reaction HF* → F* + H* on Si-terminated PtSi(011) (axes b < a < c) precovered with 5.7 F per nm², slab area 1.58 × 10⁻¹⁴ cm² per cell / harmonic transition-state theory on rev-vdW-DF2 (remark: this method missed its lab check on clean surfaces' barriers; the surface itself rearranges; the layer rearranges into a lower form than its reference; an adsorbed state may be short-lived; counts from the reactant's rearranged layer; the top may be too high, as its layer is in a higher form than the reactant's) / log10 of the site-normalized backward rate constant in s⁻¹ at unit coverages, 300 °C: -0.2
Ir(cod)(Cp)* → Ir(cyclo[CCH2CH2CHCHCH2CH2CH])(Cp)* + H* on Ir(100), cod: 1,5-cyclooctadiene / harmonic transition-state theory on RPBE//rev-vdW-DF2 (remark: an adsorbate's ring lies on the surface, and has nearly left its metal) / log10 of the site-normalized backward rate constant in s⁻¹ at unit coverages, 300 °C: -11.4